First-principles data

LDA gives AsOF in P21 a hole mass (harmonic mean over directions) of 1.685 m_e.